Formula; System; Method; Remark; Result
*CHCCCHCHO → *CHCCCHCO + *H over Ir(100); -; RPBE//rev-vdW-DF2; not checked against measurements; reaction energy (each species adsorbed separately) -0.40 eV
CH3CHC* → CH2CHC* + H* step on Al-terminated D0₂₃-ZrAl3(110); -; RPBE//rev-vdW-DF2; not checked against measurements; reaction energy (each species adsorbed separately) 0.21 eV
bare α-quartz SiO2(0001), closed by siloxane bridges; reaction SiH(NMe2)3 → SiH(NMe2)2* + NMe2* (dissociative adsorption), 1.44 nm² cell; r²SCAN+rVV10; "not checked against measurements; another bond may react more easily; may be largely strain"; reaction energy (from the separated reactants to the product) 2.94 eV
the reaction C2H5* → CH3CH* + H* on Si-terminated HfSi(210) (axes b < c < a); -; optB88-vdW//rev-vdW-DF2; not checked against measurements; reaction energy (each species adsorbed separately) -0.31 eV
Al(C2H5)F2(ads) → AlF2(ads) + C2H5(ads) on Ni2Al3(10-11) with Al termination; -; r²SCAN+rVV10//rev-vdW-DF2; this method puts whole depositions too far uphill; reaction energy (each species adsorbed separately) 0.36 eV
*C2H5 → *CH3CH + *H over Rh(100); -; optB88-vdW//rev-vdW-DF2; not checked against measurements; reaction energy (each species adsorbed separately) -0.20 eV
reaction AlH(CH3)2* → AlH(CH3)* + CH3* on Al-terminated θ-CuAl2(001) precovered with 1.1 iPr-amd per nm²; 1.83 nm² cell, iPr-amd: N,N'-diisopropylacetamidinate; optB88-vdW//rev-vdW-DF2; this method puts whole depositions too far uphill; reaction energy (each species adsorbed separately) -0.02 eV
elementary step CH3C(CH)O* → CH2C(CH)O* + H* at the Al/Ru-terminated (110) surface of RuAl; -; RPBE//rev-vdW-DF2; not checked against measurements; reaction energy (each species adsorbed separately) 0.09 eV
Si(111) whose top-layer Si atoms each carry one Cl; etch step (*Si)3SiCl + Br2(g) → (*Si)2SiBrCl + *SiBr (Br2 breaking the Si-Si back bond), 1.15 nm^2 surface supercell; HSE06-D3(BJ)//r²SCAN+rVV10; "not checked against measurements; an adsorbed atom ends beneath the surface"; reaction energy (from the separated reactants to the product, at the best site found) 2.11 eV
hydroxylated (010) surface of β-Ga2O3 with terminal and bridging OH densities of 5.8 and 5.8 nm⁻², respectively; "reaction O-H* + O-Ga(OH)2* → (O)2Ga(OH)* + H2O (condensation; following O-H* + GaMe3 → O-GaMe2* + CH4 and then O-GaMe2* + H2O → O-GaMe(OH)* + CH4 and then O-GaMe(OH)* + H2O → O-Ga(OH)2* + CH4; the grafted Ga is bonded to one O and one OH of the surface), periodic surface cell, 1.37 nm²"; HSE06-D3(BJ)//r²SCAN+rVV10; not checked against measurements; reaction energy (to the separated products, at the best site found) 1.07 eV
Al(CH3CH(CH2)CH3)2* + CuCl* → Al(CH3CH(CH2)CH3)2Cl* + Cu* over the η2-CuAl(001) surface terminated by Al and Cu (cell axes b < c < a); -; RPBE//rev-vdW-DF2; this method puts whole depositions too far uphill; reaction energy (each species adsorbed separately) 0.12 eV
clean InAs(111)B-2×2; reaction Zn(CH3)2(g) → ZnCH3* + CH3* (dissociative adsorption) at two atoms of one trimer (bare As and bare As), 1.92 nm² cell; RPBE//r²SCAN+rVV10; "not checked against measurements; other bonds change too"; reaction energy (from the separated reactants to the product) 0.56 eV
splitting of CH2NH2* into CH2* and NH2* on the scandium/silicon-terminated (010) face of ScSi (c the shortest axis, b the longest); -; optB88-vdW//rev-vdW-DF2; not checked against measurements; reaction energy (each species adsorbed separately) -0.61 eV
the reaction CH2C(CH2)NCH* → CH2C(CH2)N* + CH* on Ni/Si-terminated NiSi(010) (axes b < a < c); -; optB88-vdW//rev-vdW-DF2; not checked against measurements; reaction energy (each species adsorbed separately) -0.58 eV
cleavage reaction N2H4(a) → 2 NH2(a) on the C6H6-covered Mo(110) facet (1.1 C6H6 per square nanometre); cell cross-section 1.75 nm^2; rev-vdW-DF2; not checked against measurements; reaction energy (each species adsorbed separately) -2.74 eV
the reaction CoCl2* → CoCl* + Cl* on Si-terminated CoSi2(111) precovered with 10.8 H per nm²; 1.12 nm² cell; RPBE//rev-vdW-DF2; this method puts whole depositions too far uphill; reaction energy (each species adsorbed separately) -0.47 eV
a-SiO2 with OH:Si = 1:6 (Si36O75H6 cell); reaction Si-OH + H2S → Si-SH + H2O of one molecule with one Si-OH bond, single site chosen for a low-energy product: bond length 1.62 Å, Si under attack bound to 4 O, departing O bound to 1 H and 1 Si with a bond angle of 118°; r²SCAN+rVV10; "this method missed its lab check on reaction energies; the glass is a bond-switching model"; reaction energy (from the free gas and the empty glass, with the by-product removed to the gas, negative if favourable) 0.53 eV
the reaction HCOOH* → COOH* + H* on Ru(0001) precovered with 2.9 CH2CHCH2 per nm²; 1.02 nm² cell; r²SCAN+rVV10//rev-vdW-DF2; not checked against measurements; reaction energy (each species adsorbed separately) -1.00 eV
W(CH3)6 + O → W(CH2)(CH3)5 + OH reaction with all species adsorbed on W(110); -; optB88-vdW//rev-vdW-DF2; this method puts whole depositions too far uphill; reaction energy (each species adsorbed separately) -1.46 eV
O atom transfer from adsorbed CH3O to the Al-terminated NiAl(100) surface, leaving CH3*; -; RPBE//rev-vdW-DF2; not checked against measurements; reaction energy (each species adsorbed separately) -1.26 eV
α-phase Al2O3(0001) surface after hydroxylation, with an areal density of bridging OH of 15.3 nm⁻²; "reaction O-H* + O-SiH3* → (O)2SiH2* + H2 (later ligand exchange; following O-H* + SiH3(NiPr2) → O-SiH3* + HNiPr2; the grafted Si is bonded to one O of the surface), periodic surface cell, 1.37 nm²"; HSE06-D3(BJ)//r²SCAN+rVV10; not checked against measurements; reaction energy (to the separated products, at the best site found) -0.28 eV
dissociation of adsorbed SiH4 into adsorbed SiH3 and H on the Br-covered, Si-terminated NbSi2(10-12) surface (6.5 Br nm⁻²); cell cross-section 1.53 nm^2; rev-vdW-DF2; "not checked against measurements; the surface itself rearranges"; reaction energy (each species adsorbed separately) -0.24 eV
reaction HfCp2(NH)* + H* → HfCp(NH)* + CpH* on Hf/N-terminated HfN(100); -; RPBE//rev-vdW-DF2; "this method puts whole depositions too far uphill; an adsorbate's ring lies on the surface, and has nearly left its metal"; reaction energy (each species adsorbed separately) 0.18 eV
elementary step HN(CH3)2* → N(CH3)2* + H* at the Si/Ti-terminated (0001) surface of Ti5Si3; -; optB88-vdW//rev-vdW-DF2; "not checked against measurements; the program warned about an electronic state"; reaction energy (each species adsorbed separately) -1.54 eV
the reaction SiBrI* → SiI* + Br* on Mo/Si-terminated tetragonal MoSi2(110); -; RPBE//rev-vdW-DF2; not checked against measurements; reaction energy (each species adsorbed separately) -0.21 eV
amorphous-phase GeO2; reaction Ge-O + HBr → Ge-Br + H-O of one molecule with one Ge-O bond, lowest value found among bonds of this type; r²SCAN on r²SCAN+rVV10 geometries; "the same calculation in r2SCAN+rVV10 missed its lab check on reaction energies; a learned potential made the glass; the attacked bond doesn't fully break"; reaction energy (from the free gas and the empty glass, negative if favourable) -0.82 eV
fluorinated monoclinic ZrO2(-111), with 18.0 F per nm²; "ligand transfer F* + BCl3 → Cl* + BFCl2, which hands Cl to a top Zr atom (originally bonded to 5 F and 3 O; already with 1 Cl in place of as many F), 1.33 nm² cell"; RPBE//r²SCAN+rVV10; "not checked against measurements; a surface atom is also pulled from its site; the product has a lower form; the starting surface has a lower form; the surface is metastable, as it has a lower form"; "reaction energy (from the separated reactants to the separated products) -1.02 eV; desorption energy of the gaseous product -0.83 eV"